DFT results

According to PET-OMat-S (machine-learned potential), ordered AlAs0.25Sb0.75 [P-43m, #215] has an atomic volume of 28.5 Å³ per atom.
At the DFT-PBEsol level, ZrTi2N3 [P-3m1, #164] shows an atomic volume of 10.1 Å³ per atom.
At the DFT (LDA) level, MgScGaO4 [Imma, #74] shows an atomic volume of 11.0 Å³ per atom.
According to DFT-PBEsol, a two-dimensional (2D) nanosheet of BiSbS3 (+2.4% equibiaxial in-plane strain) (remark: without LO-TO splitting) has a maximum zone-center phonon frequency (no LO-TO splitting) of 259 cm^-1.
According to rVV10, ordered Hf0.6Zr0.4S0.6Se1.4 [P3m1, #156] has an atomic volume of 24.9 Å³ per atom.
According to DFT (r2SCAN), PtCu6 [R-3m, #166] (-1% (0001) biaxial strain) has a strain component in the direction normal to (0001) of 0.803 %.
At the DFT-PBEsol level, CsYO2 [P63/mmc] (at 3 GPa) shows an a-axis lattice constant of 3.469 Å, a lattice constant c of 13.31 Å, a density of 6.077 g cm⁻³, a mean nearest-neighbour (NN) spacing of 2.465 Å, a shortest Cs nearest-neighbour distance of 2.985 Å and a longest Cs bond length in the first coordination shell of 2.985 Å.
At the PBEsol+D4 level, trigonal tellurium (-4.5% uniaxial deformation along [1-100]) shows a strain energy of 7.656 meV per atom and an axial stress under uniaxial loading (tensile positive) of -1.763 GPa.